First-principles data

[MACE-MPA-0 (machine-learned potential)] ThZrTiO6 [Cm], +0.8% uniaxial strain along [100]: volume per atom = 14.3 A^3/atom
[hybrid DFT (HSE06)] orthorhombic GaN [#42]: calculated bandgap energy = 1.91 eV [experiment: GaN (hexagonal, P63mc): band gap = 3.45 eV]
[r2SCAN0] Rb2AgCrI6 [P-3m1]: calculated bandgap energy = 2.47 eV
[DFT (r2SCAN)] tetragonal NaAlSe₂ [#122]: electron effective mass = 0.24 mₑ
[r2SCAN+SOC] Pd3S [Cmcm], -3% uniaxial strain along [100]: calculated bandgap energy = 0.00 eV
[PET-OMat-S (machine-learned potential)] monoclinic CoNiAl₂ [#11] (remark: without LO-TO splitting): highest optical phonon frequency at Γ = 371 1/cm
[DFT (r2SCAN)] monoclinic Sr₄MgZnSb₄ [#8], (001) in-plane biaxial strain of -0.75%: lattice parameter along the a axis = 17.60 Å, lattice constant b = 4.684 Å, length of lattice vector c = 8.051 Å, crystal density = 4.640 g/cc, average distance from each atom to its closest neighbor = 3.010 Å, minimum first-shell distance around Sb = 2.766 Å
[rVV10] rhombohedral Y₃Se₄ [#166]: C33 = 52.18 GPa, C44 = 11.29 GPa, ν (Hill average) = 0.293